crystal & symmetry & system & theory & remark & CBM effective mass [m₀] & observed \\
\hline
YAlO3 & R32 & - & DFT-PBEsol & - & 0.46 & - \\
Zn4S3Te & Cm & - & DFT-PBEsol & - & 0.15 & - \\
WMoS2Se2 & Pm & -3% biaxial strain in the (001) plane & r2SCAN+D3(BJ) & doubtful & 0.49 & - \\
h-BN & P63/mmc & +2% biaxial strain in the (0001) plane, other dimensions held & DFT-PBE & - & 0.51 & - \\
SnCO4 & I-4 & - & revPBE & - & 0.68 & - \\
CuSbOS & R3m & - & PBEsol+D3 & - & 0.56 & - \\
cubic KNbO3 & - & -1.6% uniaxial strain along [111] & DFT-PBEsol & doubtful: the result may have an error that comes from the set-up or the analysis & 0.39 & - \\
AgScSSe & Cc & - & DFT (LDA) & - & 0.83 & - \\
CdZnSe2 & P3m1 & - & GLLB-SC & - & 0.10 & - \\
MgCdZnO3 & Cm & +0.5% biaxial strain in the (001) plane & DFT-PBEsol & - & 0.17 & - \\
BiIn2GaSe6 & R3 & +1.8% shear strain between [11-20] and [0001] & PBE+D3(BJ) & - & 0.24 & - \\
SeF4 & P212121 & - & PBE+D3(BJ) & doubtful & 2.89 & - \\
wurtzite AlN & P63mc & - & DFT-PBEsol & - & 0.30 & - \\
W2MoO9 & Cmmm & - & revTPSS & doubtful: the gap is so narrow that the bands may be inverted & 0.21 & - \\
MgZn2O3 & Cm & -1% biaxial strain in the (001) plane & DFT (LDA) & - & 0.22 & - \\
Cd5PbS5Se & P3m1 & at 0.5 GPa & DFT-PBE & - & 0.22 & - \\
demicheleite-(Cl) (BiSCl) & - & -4.5% uniaxial strain along [010], other dimensions held & DFT (LDA) & doubtful & 1.06 & - \\
Ga4Al4As7Sb & Pm & -1% uniaxial strain along [001] & PBE+D4 & - & 0.06 & - \\
Li2La2Ti3O10 & I4/mmm & +1.5% biaxial strain in the (110) plane & DFT (r2SCAN) & - & 0.62 & - \\
K2TaSbO6 & P4/mmm & +2% uniaxial strain along [110] & DFT (r2SCAN) & - & 0.25 & - \\
GeSe2 & - & sheet, on the lattice of HfSe2 & DFT (r2SCAN) & - & 0.29 & - \\
wurtzite CdS & - & -1.2% biaxial strain in the (11-20) plane & DFT-PBEsol & - & 0.12 & unstrained CdS (P63mc): electron mass = 0.2 m_e (at Γ) \\
ScPO4 & I-4 & +2.4% biaxial strain in the (001) plane, other dimensions held & DFT-PBE & doubtful & 8.06 & - \\
MgZn2Te3 & Imm2 & +1% biaxial strain in the (001) plane & DFT-PBEsol & - & 0.11 & - \\